Simulation summary

Task: estimate the Boltzmann equation in r²SCAN result for Sr₃MoN₄ (C2/c, no. 15).
Answer: off-diagonal share of the lattice thermal conductivity at 300 K from r2SCAN Boltzmann transport 22.13 %, lattice thermal conductivity anisotropy κ_max/κ_min at 300 K (r2SCAN) 1.28, lowest directional κL at 300 K (r2SCAN) 1.62 W/m-K, mean fractional phonon linewidth ⟨Γ/ω⟩ at T = 300 K from r²SCAN 2.7 % and Tr(κL)/3 at 300 K from DFT (r2SCAN) and the Boltzmann transport equation 1.79 W/m-K